- Eu1 Ge3 Pt1 (space group I4mm): r2SCAN energy of the lowest plasmon mode 14.70 eV, hyperbolic window width 0.00 eV
- Ag5 Ba2 S6 Y1 (space group C2/m): GW (G0W0 from r2SCAN) calculated VBM–CBM gap 2.7 eV